Calculated properties

Crystal, Space group, Case, Method, Remark, Result
YIrZn4, F-43m, "neutral vacant iridium site, 24 atoms/cell", DFT-PBEsol, doubtful, total spin magnetic moment of the cell 1 μB
CuBC4N4, P-43m, "carbon-site nickel, 1/16 substitution", DFT-PBEsol, doubtful: the cell isn't fully relaxed, total spin magnetic moment of the cell 2 μB; highest spin magnetic moment among all atomic sites 0.728 μB
NaAlPb2O6, R3, "sodium-site palladium, 1/4 substitution", DFT-r2SCAN, "doubtful: the moment doesn't fit the electron count, so bands are partly filled on this k-mesh", total spin magnetic moment of the cell 1.618 μB; highest spin magnetic moment among all atomic sites 1.341 μB
2H delafossite AgAlO2, -, "aluminum-site palladium, 1/8 substitution", r2SCAN+rVV10, -, total spin magnetic moment of the cell 1 μB; highest spin magnetic moment among all atomic sites 0.622 μB